When gaseous BeS⁻ (doublet, anion of: beryllium monosulfide) is calculated with ωB97X-D3(BJ), the zero-point energy is 0.056 eV and the harmonic wavenumber is 903 cm-1.

When gaseous SiMe3(SH)⁺ (doublet, cation of: trimethyl(sulfanyl)silane) is calculated with ωB97X-D3(BJ), the zero-point energy is 3.272 eV.

We ran ωB97X-D3(BJ) on gaseous NbBr4 (name: niobium tetrabromide) and found that its zero-point energy is 0.097 eV, its lowest harmonic wavenumber is 36 cm-1 and its highest harmonic wavenumber is 348 cm-1.

When gaseous SnClBr2⁺ (singlet, cation of: dibromochlorotin) is calculated with ωB97X-D3(BJ), the zero-point energy is 0.084 eV.

When gaseous GeCl3(NHMe)⁻ (doublet, anion of: trichloro(methylamino)germane) is calculated with ωB97X-D3(BJ), the zero-point energy is 1.573 eV.

We ran ωB97X-D3(BJ) on gaseous TeHEt (name: ethylhydridotellurium) and found that its zero-point energy is 1.976 eV.

When gaseous Ti(NCO)(OMe)3⁻ (doublet, anion of: (isocyanato)trimethoxotitanium) is calculated with ωB97X-D3(BJ), the zero-point energy is 3.694 eV.

We ran ωB97X-D3(BJ) on gaseous HfOI2⁻ (doublet, anion of: diiodooxohafnium) and found that its zero-point energy is 0.091 eV.

We ran ωB97X-D3(BJ) on gaseous IrCp(C2H4)⁺ (doublet, cation of: (cyclopentadienyl)(ethylene)iridium) and found that its zero-point energy is 3.786 eV.

We ran ωB97X-D3(BJ) on gaseous CFBr3⁻ (doublet, anion of: tribromofluoromethane) and found that its zero-point energy is 0.205 eV, its lowest harmonic wavenumber is 45 cm-1 and its highest harmonic wavenumber is 1072 cm-1.

When gaseous Al(CF3)Cl⁻ (singlet, anion of: chloro(trifluoromethyl)aluminium) is calculated with ωB97X-D3(BJ), the zero-point energy is 0.373 eV, the lowest harmonic wavenumber is 29 cm-1 and the highest harmonic wavenumber is 1165 cm-1.

When gaseous FeCp(CO) (name: carbonyl(cyclopentadienyl)iron) is calculated with ωB97X-D3(BJ), the zero-point energy is 2.512 eV.

When gaseous GaBrI⁻ (singlet, anion of: bromoiodogallium) is calculated with ωB97X-D3(BJ), the zero-point energy is 0.027 eV.

We ran ωB97X-D3(BJ) on gaseous Mo(PhEt)(CO) (name: carbonyl(ethylbenzene)molybdenum) and found that its zero-point energy is 4.560 eV.

We ran ωB97X-D3(BJ) on gaseous SnMeI (name: iodo(methyl)tin) and found that its zero-point energy is 0.975 eV, its lowest harmonic wavenumber is 96 cm-1 and its highest harmonic wavenumber is 3153 cm-1.

When gaseous WF3(OH) (name: trifluoro(hydroxo)tungsten) is calculated with ωB97X-D3(BJ), the zero-point energy is 0.541 eV, the lowest harmonic wavenumber is 108 cm-1 and the highest harmonic wavenumber is 3963 cm-1.